Calculated properties

r2SCAN+rVV10 predicts that the reaction B-O + NH3 → B-NH2 + H-O of one molecule with one B-O bond in BPSG (Si<sub>28</sub>B<sub>6</sub>P<sub>4</sub>O<sub>75</sub> model, Si:B:P = 14:3:2) (at one 1.35 Å bond picked as typical, with the attacked B bonded to 3 O, and the leaving O to 1 B and 1 Si at an angle of 149° to the bond, before the molecule comes) (remark: the glass is a bond-switching model) has a Bader charge on B at the site of attack of 2.44 e and a Bader charge of the leaving oxygen of -1.63 e.
r2SCAN+rVV10 gives the reaction B-C + HF → B-F + H-C of one molecule with one B-C bond in amorphous SiBCN with 8% H (modelled as Si28B24N54C8H10) (at one 1.61 Å bond picked as typical, with the attacked B bonded to 2 N and 1 C, and the leaving C to 1 B and 3 Si at angles of 102°, 110° and 132° to the bond, before the molecule comes) (remark: the glass is a bond-switching model) a Bader charge on B at the site of attack of 2.17 e and a Bader charge of the leaving carbon of -2.74 e.
r2SCAN+rVV10 gives the reaction B-O + H2O → B-OH + H-O of one molecule with one B-O bond in BSG dielectric containing four boron atoms per 15 silicon atoms (represented by Si<sub>30</sub>B<sub>8</sub>O<sub>72</sub>) (at one 1.36 Å bond picked as typical, with the attacked B bonded to 3 O, and the leaving O to 1 B and 1 Si at an angle of 125° to the bond, before the molecule comes) (remark: the glass is a bond-switching model) a Bader charge on B at the site of attack of 2.42 e and a Bader charge of the leaving oxygen of -1.61 e.
r2SCAN+rVV10 predicts that the reaction B-N + NH3 → B-NH2 + H-N of one molecule with one B-N bond in amorphous sp²-bonded BN (at one 1.47 Å bond picked as typical, with the attacked B bonded to 3 N, and the leaving N to 3 B at angles of 110° and 122° to the bond, before the molecule comes) (remark: the glass is a bond-switching model) has a Bader charge on B at the site of attack of 2.27 e and a Bader charge of the leaving nitrogen of -2.25 e.